Simulation summary

| Compound | Symmetry | Theory | Electronic DOS in a window of about ±0.2 eV centered on the Fermi energy [states/eV per atom] |
|---|---|---|---|
| trigonal intermetallic Pd2AuSn2 | P-3m1, #164 | AM05 | 0.288 |